DFT results

According to GGA-PBEsol, TiPt12In3 [P4/mmm] has a density of electronic states g(E) within roughly 0.4 eV on either side of the Fermi level of 0.573 states/eV per atom.